Simulation summary

| Formula | Space group | System | Method | Remark | Surface energy γ [J m-2] |
|---|---|---|---|---|---|
| (112̄0) LaScP₂ surface | R3̄m | 11.9 Å thick film | WC | doubtful: it includes the strain energy of another functional's geometry | 1.37 |
| (100) BaSr₂Ga₂Si₂ surface | Immm | 10.4 Å thick film | PET-OMat-S (machine-learned potential) | - | 0.68 |